Computed values

Formula  Symmetry  Method  net magnetic moment μ [μ_B/atom]
Ti2MnGa5  P4/mmm  PBEsol  0.00